Calculated properties

compound  symmetry  case  theory  calculated energy band gap [eV]  experimental value
RuAsSe  P2$_1$  +2% biaxial strain in the (001) plane  r²SCAN-L  0.84  -
AgGaS2  R3m  -  hybrid DFT (HSE06)  1.70  AgGaS2 (chalcopyrite, I-42d): band gap = 2.69 eV (300 K, direct)
KCO$_2$H  Cmcm  +2% biaxial strain in the (100) plane, other dimensions held  hybrid DFT (HSE06)  6.22  -
Zr$_2$CoNi$_3$Ge$_3$  Amm2  +1% biaxial strain in the (001) plane  hybrid DFT (HSE06)  0.00  -
PbNb$_2$O$_6$ (lead metaniobate)  Pmma  -  M08-SO  5.97  -
HfTi3Si2C6  P3m1  +2.4% uniaxial strain along [11-20], other dimensions held  DFT (PBEsol)  0.77  -
Na$_2$CN$_2$ (disodium cyanamide)  C2/m  -  sX-LDA  3.98  -
Y$_5$N  R-3m  -  DFT (r2SCAN)  0.00  -
Co2Sn  P63/mmc  on the lattice of Co2Ge  DFT (LDA)  0.00  -
Ti$_2$Pt$_3$S$_4$Se$_6$  P3m1  at 4 GPa  rev-vdW-DF2  0.00  -
Cs$_2$TlBiCl$_6$  Fm-3m  -  hybrid DFT (HSE06)  2.89  -
Ca3Y2MoO9  P-3m1  -  DFT (r2SCAN)  2.36  -